When P4 Zn1 in P2$_1$/c (in the unit cell of CdP$_4$) is calculated with DFT-PBEsol, the electron effective mass is 0.42 m_e. When Al1 B7 N8 in Imm2 is calculated with DFT (LDA) (remark: doubtful), the electron effective mass is 0.76 m_e. When Ge1 O6 Si2 in C2 (+1.6% uniaxial strain parallel to [100]) is calculated with DFT-PBEsol, the electron effective mass is 0.53 m_e. When W2Mo2S3Se5 in P3m1 (-1% biaxial strain in the (0001) plane) is calculated with DFT (LDA), the electron effective mass is 0.53 m_e. When Bi1 Br9 Cs3 Sb1 in P3m1 is calculated with DFT-PBE, the electron effective mass is 0.44 m_e. When MnNb2O6 in P42/mnm is calculated with DFT-PBEsol, the electron effective mass is 1.50 m_e. When Ga5AlP6 in C222 (+2.4% biaxial strain in the (001) plane) is calculated with GLLB-SC, the electron effective mass is 0.32 m_e. We ran DFT-PBE on O6 Pb1 Sr2 Zr1 in Fm$\bar{3}$m and found that its electron effective mass is 0.37 m_e. When Li2 Nb1 O6 Ta1 in C2/m (+2.4% [100] uniaxial strain, lateral dimensions fixed) is calculated with DFT-PBEsol (remark: doubtful), the electron effective mass is 4.03 m_e. When Ce1 O1 Se1 in F$\bar{4}$3m is calculated with r²SCAN+D3(BJ) (remark: doubtful), the electron effective mass is 3.70 m_e. We ran MS2 on Al4 Cd1 O8 Zn1 in F$\bar{4}$3m and found that its electron effective mass is 0.32 m_e. We ran DFT (r2SCAN) on a sheet of Ga3TeSeS (+3% biaxial strain in its plane) and found that its electron effective mass is 0.19 m_e. When Be1 Cd2 Se4 Zn1 in Pm ((100) biaxial strain, ε$_∥$ = +1.5%, ε$_⊥$ = 0) is calculated with PBE+D3, the electron effective mass is 0.10 m_e. When Au1 Na1 O1 in Cmme is calculated with revPBE, the electron effective mass is 1.36 m_e. We ran DFT-PBEsol on Hf1 O6 Sr2 Zr1 in P4/mbm and found that its electron effective mass is 0.67 m_e. We ran GLLB-SC on alpha-quartz BeF$_2$ and found that its electron effective mass is 0.72 m_e. We ran WC on Be2 S3 Se2 Zn3 in R3m and found that its electron effective mass is 0.20 m_e. We ran DFT-PBEsol on O4 Ti1 Zr1 in P4/mmm (remark: doubtful) and found that its electron effective mass is 2.11 m_e. When Cd2 Mg1 O6 Zn3 in Cm (-1% (100) biaxial strain) is calculated with PW91, the electron effective mass is 0.14 m_e. When CdHgZn3Te5 in Cm (+1% uniaxial strain along [001]) is calculated with DFT-PBEsol, the electron effective mass is 0.05 m_e. We ran DFT-PBE on Al2 Ga1 N4 Sc1 in P$\bar{4}$2m and found that its electron effective mass is 0.31 m_e. We ran DFT-PBE on Br1 N4 Si1 Y3 in P$\bar{4}$3m (remark: doubtful) and found that its electron effective mass is 1.99 m_e. When CrSi2 in P6422 (-1.2% uniaxial strain along [0001]) is calculated with DFT (LDA), the electron effective mass is 0.79 m_e. Experiment gives unstrained CrSi2 (C40, P6222) an electron mass of 12 m_e (density-of-states). We ran GLLB-SC on Ge5 N8 Sn1 in F$\bar{4}$3m (-1.6% uniaxial strain parallel to [001]) and found that its electron effective mass is 0.16 m_e.